Calculated properties

[B3LYP] Cd2SnGeAs4 (I-4, tetragonal) (remark: doubtful: the run may have ended in a false, metastable or unconverged electronic or spin state): theoretical direct band gap = 0.184 eV
[PBE+D3] cubic perovskite CsPbF3, biaxial ε_∥ = -1.5%, (001) plane: theoretical direct band gap = 2.688 eV
[HSE06] La4Y2O9 (R3, rhombohedral): theoretical direct band gap = 5.616 eV
[rSCAN] GeSSe (P3m1, trigonal): theoretical direct band gap = 0.985 eV